When Ta3Ni4 (space group I4/mmm) is calculated with MACE-MPA-0 (machine-learned potential), the bulk modulus is 171 GPa.
When Lu₂Ba₃Se₆ (space group I4/mmm, No. 139) is calculated with HSE06 hybrid DFT, the computed band gap is 2.03 eV.